First-principles data

According to DFT (PBE), Ni5B (I4/mmm) has a ρ of 8.032 g cm⁻³, a mean nearest-neighbour distance of 2.078 Å, a unit-cell parameter a of 2.811 Å, a c-axis length of 15.93 Å and an average distance from the Ni site to the atoms in its nearest-neighbour shell of 2.298 Å.
At the rVV10 level, ZrWS₄ (P2/m) shows a ρ of 5.477 g cm⁻³, a mean nearest-neighbour distance of 2.487 Å, a unit-cell parameter a of 5.877 Å, a cell length b of 3.459 Å, a c-axis length of 6.014 Å and a ∠(a, c) of the conventional cell of 90.23 degrees.